Computed values

Task: estimate the the study of a defect (r2SCAN+rVV10, against HSE06's band edges) result for Si on Bi's site in Ca4Bi2O (I4/mmm).
Answer: energy of formation of the defect with the Fermi energy at the gap centre, in the growth limit that favours it 0.26 eV and defect formation energy E<sub>f</sub> (most stable site, E<sub>F</sub> at mid-gap, growth conditions favoring the defect) 0.26 eV

Task: estimate the r²SCAN result for the (101) surface of Mg3ZnGa8Sn4N16 (I-4m2) (remark: may be polar).
Answer: specific surface energy 2.23 J m⁻²